Computed values

Ba2Pd6PtP [C2/m]
functional: r2SCAN
formation energy per atom: -0.63 eV atom⁻¹

PS₅Y₅ [C2/m, no. 12]
functional: r2SCAN
formation energy per atom: -2.31 eV atom⁻¹

Na7Al3O8 [P-1]
functional: r2SCAN
formation energy per atom: -2.37 eV atom⁻¹

CuLaNi [P6̄m2, no. 187]
functional: r2SCAN
formation energy per atom: -0.22 eV atom⁻¹